r2SCAN shifted to the HSE06 gap run on K4NpPu3O12 (C2/m) finished: refractive index in the long-wavelength limit = 2.34, clamped-ion dielectric permittivity ε(∞) = 5.47, 589 nm refractive index = 2.98, static electronic birefringence = 0.082, double refraction for 589 nm light = 0.451, photon energy at which the direct absorption coefficient reaches 1 μm⁻¹ = 2.04 eV
r²SCAN run on AcPdIrO6 (P-31c) finished: hole effective mass mh* in the (001) plane = 10 m₀
r²SCAN run on monoclinic NbInCa2O6 (P2_1/c) finished: second-order elastic constant C46 = -1.7 GPa
r²SCAN run on rhombohedral In2Au2Pd3 (R-3m) (remark: metallic, and in good metals electrons carry most of the heat) finished: B/G ratio = 5.33, longitudinal sound velocity = 3.33 km s⁻¹, shear-wave speed cs = 1.29 km s⁻¹, average speed of sound = 1.46 km s⁻¹, Debye temperature TD = 168 K, minimum lattice thermal conductivity = 0.49 W/m-K